Computed values

When an indium–calcium defect pair (InGa–CaGa) in wurtzite gallium(III) nitride (P6$_{3}$mc, No. 186) (charge 0, spin 1/2, about C1 symmetry, nucleus: N with 3 Ga at 1.95 to 1.98 Å and 1 Ca at 2.26 Å, with the most spin) is calculated with r2SCAN on HSE06 geometries, the ¹⁴N nuclear quadrupole coupling constant is 2.58 MHz and the net spin within the atom's Voronoi cell is 0.626 electrons.
When the reaction of aqueous HF$_{2}$⁻ and NH$_{4}$⁺ with Si(SiH$_{3}$)F$_{2}$-H that breaks its Si-H bond (a cluster representing silicon) (3 extra explicit H2O, [preassociated etchant] = 1 M, associative mechanism) is calculated with ωB97M-V/SMD//B3LYP-D4 (remark: this method missed its lab check), the Gibbs free energy of activation ΔG‡ at 25 °C for the greatest climb from the reactants or any previously reached minimum is 37.6 kJ mol⁻¹ and the lg(k/s⁻¹) per bond from Eyring theory at 25 °C and c(preassociated etchant) = 1 mol/L is 6.2.
We ran r²SCAN on an O atom (bonded to 1 In and 2 Ga; 3.94 Å from the defect) at interstitial H (charge +1; as a hydroxyl; nearest metals Ga at 2.5 Å, Ga at 2.5 Å, Ga at 3.3 Å, Zn at 3.4 Å and Ga at 3.5 Å) in a-In–Ga–Zn–O with cation ratio In:Ga:Zn = 1:3:2 (remark: such values missed their lab check; a learned potential made the glass) and found that its ¹⁷O QCC (C_Q) is 4.32 MHz and its η$_{Q}$ is 0.20.
When the etch step (*O)3Si(OH) + H2O(g) → (*O)2Si(OH)2 + *OH (H2O breaking the Si-O back bond) on α-cristobalite SiO$_{2}$(101) with 4.9 NH$_{2}$ per nm² (1.63 nm² supercell) is calculated with RPBE//r2SCAN+rVV10 (remark: r2SCAN+rVV10 missed its lab check on barriers; a higher saddle may lie on the way; the surface is metastable, as it has a lower form), the ΔE‡ relative to the adsorbed reactants is 1.92 eV, the TS energy relative to isolated reactants is 1.67 eV and the backward barrier is 1.26 eV.
We ran harmonic transition-state theory on rev-vdW-DF2 on the dissociation of adsorbed N$_{2}$O into adsorbed NO and N on Mo(110) with 1.7 preadsorbed ethylbenzene molecules per nm² (1.75 nm² cell, PhEt: ethylbenzene) (remark: this method missed its lab check on clean surfaces' barriers; the search may have missed a lower arrangement of the layer) and found that its log10 of the site-normalized backward rate constant in s⁻¹ at unit coverages, 300 °C is -10.3 and its log10 γ (reaction probability per gas-phase collision with the surface, no blocking by the layer, 300 °C) is 0.0.
When the reaction Al(CH3)3* → Al(CH3)2* + CH3* on Al-terminated RuAl(100) precovered with 2.5 (EtCp) per nm² (1.61 nm² surface supercell) is calculated with harmonic transition-state theory on optB88-vdW//rev-vdW-DF2 (remark: the same calculation in rev-vdW-DF2 missed its lab check on clean surfaces' barriers; the barrier may be far too high, as the path may not begin at the reactant's lowest pose; the saddle has no imaginary mode on a rigid slab; the layer rearranges into a higher form than its reference, and a lower one may exist; the search may have missed a lower arrangement of the layer; any barrier to entering the layer is left out), the log10 γ (reaction probability per gas-phase collision with the surface, no blocking by the layer, 300 °C) is -8.6.
We ran HSE06 on F on C's site next to vanadium (V, which isn't a vacancy) on Si's site in 4H-SiC (P63mc) (4H polytype, charge +1, spin 3/2, on the hexagonal site of C and the quasi-cubic site of Si, about C1 symmetry, nucleus: F with 2 Si at 1.91 Å and 1 V at 2.05 Å, part of the defect, 2.05 Å from the atom with the most spin) (remark: this charge is never the stable one; a state with opposed spins is lower; the ground state is unsure) and found that its net spin within the atom's Voronoi cell is 0.144 electrons, its spin-up minus spin-down s occupation in the atom's PAW sphere is 0.009 electrons and its spin-up minus spin-down p occupation in the atom's PAW sphere is 0.029 electrons.
We ran binary-encounter-Bethe (BEB) theory on Hartree-Fock orbitals with an ωB97M-V threshold on gaseous TeI3 (name: tellurium triiodide) (remark: this method missed its lab check) and found that its peak electron-impact total ionization cross section (TICS) is 20.4 Å².
We ran HSE06 (partly with r2SCAN force constants) + T-matrix and Boltzmann transport on a substitutional bromine atom (BrSi) in diamond cubic silicon (Fd-3m, No. 227) (net charge: +2, unpaired electrons: 1, free-carrier scattering omitted) (remark: the same calculation in r2SCAN missed its lab check on dopants that give free carriers; leaves out scattering by the defect's spin or reorientation; rough, as it's largely extrapolated to long waves; from a small supercell, whose images affect the defect strongly; rough, as an atom is too loosely held to be harmonic) and found that its lattice thermal conductivity κ$_{L}$ (300 K, 1e21 defects/cm³) is 18.3 W/(m K).
When the reaction 4 Cu(s) + Cu(hfac)2(g) → 5 CuF2(s) + 8 C(s) + 2 CO2(g) + 2 HF(g) (hfac: hexafluoroacetylacetonate) is calculated with RPBE//rev-vdW-DF2 (remark: this method missed its lab check, putting depositions too far uphill), the ΔE$_{elec}$ of reaction is -3.96 eV, the free energy change of the reaction at 200 °C, 1 bar of each gas is -5.91 eV, the free energy change of the reaction at 300 °C, 1 bar of each gas is -6.27 eV and the free energy change of the reaction at 400 °C, 1 bar of each gas is -6.63 eV.
We ran optB88-vdW on rev-vdW-DF2 geometries on an ordered monolayer of the phosphonic acid C10H6F17O3P (R-PO(OH)2 → RPO3H* + H*, R = 1H,1H,2H,2H-perfluorodecyl, H* on a surface anion) on uncovered (110) surface of GeO$_{2}$ with the rutile structure (packing density 2.24 molecules/nm², 2 per supercell) (remark: not checked against measurements; sensitive to the slab's thickness; protons moved, so the layer isn't quite the equation's product) and found that its reaction energy per molecule relative to the uncoated surface and gas-phase molecules (negative = favorable) is -4.16 eV.
We ran PBEsol ΔSCF on HSE06 geometries on a Zr atom (bonded to 6 O at 1.94 to 2.49 Å; 2.6 Å from the defect's centre; 0.5 Å into the amorphous ZrO2 from the interface) at an O vacancy (charge +2; 2.0 Å into the amorphous Al2O3 from the interface) in a stack of ZrO$_{2}$ on Al$_{2}$O$_{3}$ (both amorphous) (remark: atoms' shifts narrowly missed their lab check; one small model of the interface; includes a wider rearrangement of the stack) and found that its ΔE$_{B}$(Zr 3d) referenced to the average line position inside the a-ZrO$_{2}$ layer without the defect is 0.39 eV, its initial-state contribution to the Zr 3d core-level shift relative to the mean line position inside defect-free amorphous ZrO$_{2}$ is 0.21 eV and its Zr 3d final-state shift, referenced to the mean peak position in the interior of the pristine amorphous ZrO$_{2}$ is 0.18 eV.
We ran PBEsol ΔSCF on r2SCAN+rVV10 geometries on a Hf atom (bonded to 3 N and 2 C, and to 2 O of the surface) of intact adsorbed HfCp(NMe2)3 on OH-terminated m-ZrO$_{2}$(-111) (4.5 bridging OH nm⁻²) (θ = 0.75 nm⁻²) (remark: its lab check passed, but had no case like this; partly dissociated, with a bond stretched by over 18%; its calibration, in a metal, may not carry over; at best metastable, as a reacted form is lower; a bond of the surface opens; less sure for a transition metal in a compound) and found that its Hf 4f7/2 core ionization energy (relative to the vacuum level of the surface with no adsorbate, calibrated using one experimental peak) is 20.34 eV.
We ran HSE06 at r2SCAN's lattice on La on Hf's site next to interstitial H in HfZrO4 (Pc) (polar orthorhombic phase, Hf and Zr in alternate (001) planes, charge -2, C1 symmetry, local vibrational mode: the highest of 3) and found that its mode frequency (harmonic) is 1477 cm^-1.
When the reaction OH* + H2O2 → OOH* + H2O (surface group's replacement) on hydroxylated anatase TiO$_{2}$(001), OH_t density = 4.7 nm⁻² (t = terminal) (surface cell area 1.28 nm²) is calculated with ωB97M-V//r2SCAN+rVV10 (remark: not checked against measurements; a higher saddle may lie on the way), the forward reaction barrier from the adsorbed state is 0.67 eV, the E$_{TS}$ relative to separated reactants is -0.07 eV, the activation energy of the reverse reaction starting from the adsorbed products is 0.53 eV and the effective energy barrier including the desorption step (largest climb from any state to any later state) is 0.76 eV.
When one Fe adatom at the A step of Pd(111), the step with a square microfacet is calculated with transition-state theory on RPBE with PBEsol's prefactor (remark: the same calculation in r2SCAN+rVV10 missed its lab check on barriers; the adatom is metastable, as it's lower once it enters or rearranges the surface; the slab's magnetism may be an artefact; only a scale, as the barrier is under 3 kT), the terrace diffusion hop rate per path at 250 °C is 2.5e+11 s⁻¹ and the terrace diffusion hop rate per path at 400 °C is 4.4e+11 s⁻¹.
When Nb-substituted cubic SrTiO$_{3}$ (Pm-3m) ([Nb] = 2.1×10²¹ cm⁻³, 12.5% of Ti sites) (periodic charge-neutral doping, pristine r2SCAN lattice constants, SOC not included) is calculated with r²SCAN (remark: not checked against measurements; forms that distort the whole host were lower), the band velocity renormalization v/v$_{undoped}$ at the Fermi surface (corrected for Brillouin-zone folding) is 1.05, the spectral weight of the band crossing E$_{F}$ after unfolding is 97 %, the Nb contribution to the band at the Fermi level is 10 % and the projection of the pristine host band onto the atom the dopant replaces, at the Fermi surface is 12 %.
We ran r²SCAN on scandium mononitride (ScN) (Fm-3m, No. 225) (shear plane (001), shear direction [110], remaining stresses zero) and found that its strain energy at 1.4% shear strain is 1.2 meV per atom, its strain energy at 3.5% shear strain is 7.8 meV per atom, its strain energy at 7% shear strain is 31.0 meV per atom, its strain energy at 10.5% shear strain is 68.9 meV per atom, its strain energy at 14% shear strain is 120.4 meV per atom and its strain energy at 17.5% shear strain is 183.1 meV per atom.
We ran r2SCAN+rVV10 on a shorted capacitor of wurtzite Ga0.67Sc0.33N (0001) between Ta-ended TaC(111) electrodes (8 cation planes thick, ordered alloy with zigzag chains of the rarer cation, rock-salt TaC strained to fit the film, abrupt single-domain model) (remark: the same calculation in HSE06 missed its lab check) and found that its electron Schottky barrier height with polarization pointing away from the interface is 1.18 eV, its electron barrier height for polarization directed toward the interface is 0.37 eV, its Φ$_{p}$ (P pointing away from the interface) is 2.28 eV and its hole Schottky barrier height with polarization pointing toward the interface is 3.08 eV.
We ran r2SCAN+rVV10 on the etch step (*N)2(*NH)SiF + HF(g) + H2O(g) → (*N)(*NH)SiF2 + *NH + H2O(g) (HF breaking the Si-N back bond (to *N), with H2O as the proton's relay) on β-Si3N4(0001) with 6.0 F and 6.0 NH per nm² (1.50 nm² cell) (remark: this method missed its lab check on barriers) and found that its ΔE‡ relative to the adsorbed reactants is 1.23 eV, its TS energy relative to isolated reactants is 0.17 eV and its reverse barrier height measured from the adsorbed product state is 0.64 eV.
When a regular Si–O bond near the SiO$_{2}$/GaN(1-100) interface (1.3 Å into the amorphous SiO2 from interface 1, total charge 0, reaction: among the atoms of Si-O + a free H atom, a step that forms O-H) is calculated with r²SCAN (remark: one path at one site in one model; a more direct path may be much lower; not checked against measurements), the forward reaction barrier is 0.92 eV.
When an O atom (neighbours Ga at 1.88 Å (which has 3 O), Ga at 1.92 Å (5 O), Zn at 1.99 Å (4 O); 1.79 Å from the defect) at an O vacancy with one H 4.0 Å away (charge -1; as H on metal; the missing O was bonded to 2 Ga and 2 Zn; the metals nearest to the vacant site are Ga at 1.3 Å, Zn at 1.8 Å, Zn at 2.1 Å, Zn at 3.2 Å and Zn at 3.4 Å) in amorphous Ga-Zn oxide (Ga:Zn = 1:1) is calculated with HSE06 on r2SCAN geometries (remark: such values missed their lab check; a learned potential made the glass; metals trap two of the electrons; the sign means little, as η is near 1), the ¹⁷O QCC (C_Q) is 4.42 MHz and the η$_{Q}$ is 0.91.
We ran r2SCAN+rVV10//rev-vdW-DF2 on the SiH$_{2}$Cl$_{2}$* → SiH$_{2}$Cl* + Cl* elementary reaction on Si-terminated NiSi$_{2}$ ((111) facet) with an Cl precoverage of 8.7 per nm² (1.15 nm² surface supercell) (remark: the same calculation in rev-vdW-DF2 missed its lab check on clean surfaces' barriers; the surface itself rearranges; the barrier may be too high, as the path starts above the reactants' lowest state; the layer rearranges into a higher form than its reference, and a lower one may exist) and found that its transition-state energy relative to the adsorbed reactant is 3.36 eV.
When cyclo[CCH(O)CHCHCH]* → cyclo[CCHCHCHCH]* + O* on Cu(111) is calculated with RPBE//rev-vdW-DF2 (remark: not checked against measurements), the reaction energy E$_{rxn}$, non-interacting separate adsorbates is 0.08 eV.